Calculated properties

[GFN1-xTB (tight binding)] tetragonal NbSi4C5 (I-4m2): density of states within about 0.2 eV of the Fermi level = 0.428 states/eV per atom
[r²SCAN+SOC] τ-MnAl (P4/mmm): density of states within about 0.2 eV of the Fermi level = 0.510 states/eV per atom, largest spin moment on one atom = 2.842 μB, largest orbital moment on one atom, in size = 0.013 μB; vs lab value: MnAl (τ, P4/mmm): ordered moment 1.94 μB (for Mn)
[HSE] trigonal In3NAs2 (P3m1), +1.5% uniaxial strain along [0001]: density of states within about 0.2 eV of the Fermi level = 0.096 states/eV per atom
[r²SCAN] BaLaZn2Si2 (P-3m1), -1% biaxial strain in the (0001) plane: density of states within about 0.2 eV of the Fermi level = 0.531 states/eV per atom, energy relative to the unstrained cell = 2.342 meV/atom, mean in-plane stress, positive in tension = -1.560 GPa
[GGA-PBEsol] orthorhombic WMo3C4 (Pmm2): density of states within about 0.2 eV of the Fermi level = 0.201 states/eV per atom, shear modulus (Hill average) = 269.2 GPa, Young's modulus (Hill average) = 653.9 GPa, Poisson's ratio (Hill average) = 0.215, longitudinal speed of sound in a polycrystal = 8.365 km/s, transverse speed of sound in a polycrystal = 5.042 km/s
[LDA (VWN)] hexagonal CdScAu2Si2 (P-6m2): density of states within about 0.2 eV of the Fermi level = 0.319 states/eV per atom
[HSE] orthorhombic TaAlSi (Fdd2): density of states within about 0.2 eV of the Fermi level = 0.242 states/eV per atom, shear modulus (Hill average) = 105.6 GPa, Young's modulus (Hill average) = 263.1 GPa, Poisson's ratio (Hill average) = 0.245, longitudinal speed of sound in a polycrystal = 6.064 km/s, transverse speed of sound in a polycrystal = 3.522 km/s
[r²SCAN] tetragonal InScB2Sb4 (I-42m): density of states within about 0.2 eV of the Fermi level = 0.111 states/eV per atom
[DFT-LDA] tetragonal CuO (P4_2/mmc), -2.4% uniaxial strain along [100], other dimensions held: density of states within about 0.2 eV of the Fermi level = 0.559 states/eV per atom, mean Fermi velocity = 2.979 10⁵ m/s, energy relative to the unstrained cell = 4.657 meV/atom, uniaxial stress, positive in tension = -6.142 GPa
[HISS] trigonal TaNb2Ti2N5 (P3m1): density of states within about 0.2 eV of the Fermi level = 0.367 states/eV per atom
[rev-vdW-DF2] Mo4Pt3Ag (Cmm2): density of states within about 0.2 eV of the Fermi level = 0.690 states/eV per atom
[WC] tetragonal Ta5Nb (P4/mmm): density of states within about 0.2 eV of the Fermi level = 1.417 states/eV per atom
[HSE] Ta2Ru (P-3m1): density of states within about 0.2 eV of the Fermi level = 0.253 states/eV per atom
[HSE] hexagonal Sc3Pd2Zn3Si (P-62m) (remark: doubtful): density of states within about 0.2 eV of the Fermi level = 0.400 states/eV per atom
[optPBE-vdW] tetragonal FeRh3Al2 (P4/mmm), +3% uniaxial strain along [100]: density of states within about 0.2 eV of the Fermi level = 0.574 states/eV per atom, spin polarisation near the Fermi level = -62.14 %, largest spin moment on one atom = 3.137 μB, energy relative to the unstrained cell = 5.680 meV/atom, uniaxial stress, positive in tension = 3.891 GPa
[HSE] cubic PdCuIn2 (Fm-3m): density of states within about 0.2 eV of the Fermi level = 0.177 states/eV per atom, mean Fermi velocity = 15.50 10⁵ m/s, shear modulus (Hill average) = 26.74 GPa, Young's modulus (Hill average) = 73.95 GPa, elastic constant C11 = 118.3 GPa, elastic constant C12 = 98.72 GPa
[AM05+U] C15 YIr2 (Fd-3m): density of states within about 0.2 eV of the Fermi level = 0.670 states/eV per atom
[GGA-PBEsol] InGa3P2Sb2 (P3m1), +1.5% biaxial strain in the (0001) plane: density of states within about 0.2 eV of the Fermi level = 0.050 states/eV per atom, energy relative to the unstrained cell = 4.741 meV/atom, mean in-plane stress, positive in tension = 1.924 GPa
[rev-vdW-DF2] rhombohedral NbBSe (R-3m), +0.75% uniaxial strain along [1-100]: density of states within about 0.2 eV of the Fermi level = 0.235 states/eV per atom
[optB88-vdW] orthorhombic Ba2AlSi3 (Imm2), on the lattice of Ca2AlSi3: density of states within about 0.2 eV of the Fermi level = 0.447 states/eV per atom
[HSE] CaZnGa2Al (I-4m2), +1.5% biaxial strain in the (001) plane: density of states within about 0.2 eV of the Fermi level = 0.185 states/eV per atom, energy relative to the unstrained cell = 3.949 meV/atom, mean in-plane stress, positive in tension = 2.029 GPa
[r²SCAN] Y2Mn2CoNiGe4 (C222): density of states within about 0.2 eV of the Fermi level = 0.418 states/eV per atom, spin polarisation near the Fermi level = 4.09 %, largest spin moment on one atom = 3.580 μB
[r²SCAN+D3(BJ)] TiSn2Se6 (C2/m), -3.6% uniaxial strain along [010]: density of states within about 0.2 eV of the Fermi level = 0.182 states/eV per atom, energy relative to the unstrained cell = 11.12 meV/atom, uniaxial stress, positive in tension = -3.602 GPa
[GGA-PBEsol] orthorhombic TiRu7 (Cmm2): density of states within about 0.2 eV of the Fermi level = 0.884 states/eV per atom, shear modulus (Hill average) = 172.1 GPa, Young's modulus (Hill average) = 435.9 GPa, Poisson's ratio (Hill average) = 0.267, longitudinal speed of sound in a polycrystal = 6.830 km/s, transverse speed of sound in a polycrystal = 3.852 km/s